DFT results

Q: What does GGA-PBEsol give for SeSiSn (P4/nmm) (remark: without LO-TO splitting)?
A: The highest Γ-point phonon frequency is 254 1/cm.

Q: What does HSE06+BSE give for Br2ClTl3 (P-3m1)?
A: The refractive index n at 589 nm with electron-hole interaction is 2.566.

Q: What does GGA-PBEsol give for lead hafnium oxide (PbHfO3) (P4mm)?
A: The conduction-band effective mass is 0.31 m_0.

Q: What does WC give for H6MnNaRb (F-43m) (lattice fixed to that of KNaMnH6)?
A: The conduction-band effective mass is 2.10 m_0.

Q: What does DFT-LDA give for Co2CrGe (Fm-3m)?
A: The magnetic moment per atom is 1.0 μB/atom.

Task: estimate the GGA-PBEsol result for ilmenite-type zinc metatitanate (R-3).
Answer: volume 10 Å³ per atom

Q: What does r2SCAN-L give for N7Ti5VZr (R3m)?
A: The calculated band gap is 0.0 eV.

Q: What does r2SCAN meta-GGA give for Mo2O6TiV (R3) (-1% axial strain in the [0001] direction)?
A: The density of states within about 0.2 eV of the Fermi energy is 0.542 states/eV per atom and the uniaxial stress σ (positive in tension) is -0.218 GPa.

Q: What does r2SCAN+rVV10 give for Pd4Si4Zr3 (Immm)?
A: The calculated band gap is 0.0 eV.

Q: What does MACE-MPA-0 (machine-learned potential) give for Co7CuNi2 (P3m1)?
A: The enthalpy of formation is 0.0 eV atom⁻¹.

Q: What does r2SCAN meta-GGA give for Ca2Ga4Li3Ni (P-4m2)?
A: The enthalpy of formation is -0.3 eV atom⁻¹.

Task: estimate the r2SCAN meta-GGA result for Re2U (Fd-3m).
Answer: magnetic moment per atom 0.5 μB/atom

Q: What does PBEsol+SOC give for CoNi5Cu4 (P4/mmm)?
A: The magnetic moment per atom is 0.3 μB/atom.

Task: estimate the OFR2 result for Cd6PtSr (P4/mmm).
Answer: density of states within about 0.2 eV of the Fermi energy 0.496 states/eV per atom

Q: What does r2SCAN meta-GGA give for Ba4O3 (R-3m) (at 1 GPa)?
A: The volume is 26 Å³ per atom.

Q: What does rev-vdW-DF2 give for NbS8Se2Sn4 (P3m1) (+4.5% shear, axes [11-20] and [0001])?
A: The density of states within about 0.4 eV of the Fermi energy is 0.181 states/eV per atom, the elastic strain energy is 1.628 meV atom⁻¹ and the shear stress is 0.501 GPa.

Task: estimate the vdW-DF-cx result for Al3Ti2W (Cmmm) (remark: doubtful: it includes the strain energy of another functional's geometry).
Answer: enthalpy of formation -0.3 eV atom⁻¹

Q: What does GW (G0W0 from r2SCAN) give for zinc metagermanate (ZnGeO3) (R-3)?
A: The calculated band gap is 3.6 eV.

Q: What does GGA-PBEsol give for Mg2Pb2S3Se (Cmm2) (remark: without LO-TO splitting)?
A: The highest Γ-point phonon frequency is 317 1/cm.

Q: What does DSH give for Ba2O3Zn (Immm) (+2% strain along [100], no Poisson relaxation)?
A: The calculated smallest direct gap is 3.211 eV.

Task: estimate the r2SCAN+D3(BJ) result for tellurium (Te) (P2_1).
Answer: relative energy vs. the P41 polymorph 18.80 meV atom⁻¹

Q: What does SevenNet-0 (machine-learned potential) give for Co5Cu3 (R-3m)?
A: The elastic modulus C44 is 40.80 GPa, the VRH Poisson's ratio is 0.354, the longitudinal sound velocity v_l (polycrystalline) is 5.044 km s⁻¹, the speed of sound (shear waves, polycrystal) is 2.396 km s⁻¹ and the θ_D from the mean sound velocity is 356.7 K.

Q: What does GGA-PBEsol give for BCGa2Nb4 (P312)?
A: The volume is 14 Å³ per atom.

Task: estimate the mBJ result for Cu2CoI4 (Fmm2).
Answer: calculated band gap 1.3 eV